Computed values

Compound; Symmetry; System; Functional; Remark; Result
CuHgZnGaTe4; I-4; -; r²SCAN; -; calculated least direct gap 0.44 eV
BaAgP3; P2_12_12_1; -; the RPA on the rivals' mixture (on r2SCAN's orbitals); -; energy above the rivals' mixture by the RPA 103 meV per atom
B3 AlAs; -; carriers: holes, per-atom: 0.1; r²SCAN; -; "superconducting temperature with 0.1 holes per atom in r2SCAN 0.7 K; superconducting temperature by anisotropic theory with 0.1 holes per atom in r2SCAN 0.7 K; electron-phonon coupling λ with 0.1 holes per atom in r2SCAN 0.41; logarithmic mean energy of the phonons that couple with 0.1 holes per atom in r2SCAN 17.6 meV"
Cs2In2Sb2I; Immm; (001) surface plane; r2SCAN+rVV10; -; surface energy 0.3 J/m²
Ge4SiO4Se6; I-4; -; r²SCAN; -; "density 3.30 g/cm³; cohesive energy 4.22 eV/atom"
Cs2CaH4; I4/mmm; (001) surface; r²SCAN; -; surface energy 0.1 J/m²
CrFe3Si4; P2_1; -; r²SCAN; the magnetic order is undecided; "largest atomic moment 1.51 μB; magnetisation 0.61 T; size of the spin polarisation at Fermi level 14 %; lead of parallel spins over the best other order 1 meV per magnetic atom"
Pt2P2HS2Cl; Pc; (010) surface plane; r²SCAN; -; surface energy 0.8 J/m²